Calculated properties

Q: What does r2SCAN on an unrelaxed geometry taken from a crystal give for gaseous Co(C6H12N3S2)3 (C6H12N3S2 has SMILES CN(C)C(=S)N=C([S-])N(C)C) (from the crystal with space group Pca21, 4 formula units per primitive cell)?
A: The energy of the S = 1 state relative to the S = 0 state is 123 kJ/mol and the energy of the S = 2 state relative to the S = 0 state is 211 kJ/mol.